Simulation summary

non-crystalline Si$_{0.58}$Mg$_{0.34}$Ca$_{0.08}$O$_{1.072}$N$_{0.339}$ by r²SCAN+rVV10 (remark: a learned potential made the glass; this method failed its lab check; its conductivities tend to be low) → AF thermal conductivity at 300 K 1.06 W m-1 K-1, thermal diffusivity coefficient at 300 K 0.500 mm²/s
non-crystalline Hf$_{0.71}$Al$_{0.29}$O$_{1.129}$N$_{0.484}$ by r²SCAN+rVV10 (remark: a learned potential made the glass; this method failed its lab check; its conductivities tend to be low) → AF thermal conductivity at 300 K 0.814 W m-1 K-1, thermal diffusivity coefficient at 300 K 0.325 mm²/s
non-crystalline (ZrO$_2$)$_{0.59}$(HfO$_2$)$_{0.41}$ by r²SCAN+rVV10 (remark: a learned potential made the glass; this method failed its lab check; its conductivities tend to be low) → AF thermal conductivity at 300 K 0.945 W m-1 K-1, thermal diffusivity coefficient at 300 K 0.371 mm²/s
non-crystalline Ga$_{11}$Ge$_{40}$Se$_{49}$ by r²SCAN+rVV10 (remark: a learned potential made the glass; this method failed its lab check; its conductivities tend to be low) → AF thermal conductivity at 300 K 0.217 W m-1 K-1, thermal diffusivity coefficient at 300 K 0.143 mm²/s
amorphous As50Ga17Se33 by r²SCAN+rVV10 (remark: a learned potential made the glass; this method failed its lab check; its conductivities tend to be low) → AF thermal conductivity at 300 K 0.185 W m-1 K-1, thermal diffusivity coefficient at 300 K 0.124 mm²/s
non-crystalline Ge$_{33}$Se$_{67}$ by r²SCAN+rVV10 (remark: a learned potential made the glass; this method failed its lab check; its conductivities tend to be low) → AF thermal conductivity at 300 K 0.155 W m-1 K-1, thermal diffusivity coefficient at 300 K 0.124 mm²/s
non-crystalline Ge$_{21}$Si$_{40}$Te$_{39}$ by r²SCAN+rVV10 (remark: a learned potential made the glass; this method failed its lab check; its conductivities tend to be low) → AF thermal conductivity at 300 K 0.163 W m-1 K-1, thermal diffusivity coefficient at 300 K 0.125 mm²/s
non-crystalline 62.4SiO$_2$·17.6La$_2$O$_3$·20HfO$_2$ by r²SCAN+rVV10 (remark: a learned potential made the glass; this method failed its lab check; its conductivities tend to be low) → AF thermal conductivity at 300 K 0.587 W m-1 K-1, thermal diffusivity coefficient at 300 K 0.294 mm²/s
non-crystalline (TiO$_2$)$_{0.35}$(TeO$_2$)$_{0.65}$ by r²SCAN+rVV10 (remark: a learned potential made the glass; this method failed its lab check; its conductivities tend to be low) → AF thermal conductivity at 300 K 0.647 W m-1 K-1, thermal diffusivity coefficient at 300 K 0.297 mm²/s
non-crystalline Si$_{0.51}$Sr$_{0.3}$Al$_{0.19}$O$_{1.187}$N$_{0.278}$ by r²SCAN+rVV10 (remark: a learned potential made the glass; this method failed its lab check; its conductivities tend to be low) → AF thermal conductivity at 300 K 0.731 W m-1 K-1, thermal diffusivity coefficient at 300 K 0.376 mm²/s
non-crystalline Ge$_{31}$Te$_{56}$Se$_{13}$ by r²SCAN+rVV10 (remark: a learned potential made the glass; this method failed its lab check; its conductivities tend to be low) → AF thermal conductivity at 300 K 0.135 W m-1 K-1, thermal diffusivity coefficient at 300 K 0.112 mm²/s
non-crystalline 38.9ZnO·29.2MgO·23.8SnO$_2$·8.1In$_2$O$_3$ by r²SCAN+rVV10 (remark: a learned potential made the glass; this method failed its lab check; its conductivities tend to be low) → AF thermal conductivity at 300 K 0.824 W m-1 K-1, thermal diffusivity coefficient at 300 K 0.313 mm²/s